{"formula": "monoclinic Ba4Mg3ZnAl2", "sg": "No. 8", "xc": "LDA", "volume [Å³ per atom]": 30.6}
{"formula": "hexagonal Hf2GaC", "sg": "No. 194", "xc": "optB88-vdW", "volume [Å³ per atom]": 16.4}